{"compound": "orthorhombic LaThNiN (010)", "space_group": "#63", "method": "PET-MAD, on structures that it relaxed and DFT didn't", "remark": "on the La side of (010), C next to La, H to La and Ni", "E_ads(dissociated CH4, adjacent fragments, MLIP//MLIP) [eV]": -0.72}